DFT results

r²SCAN+D3(BJ)-ATM run on barium lutetium sulfide (BaLu2S4) (Fd-3m, cubic) finished: ΔH_f = -2.4 eV/atom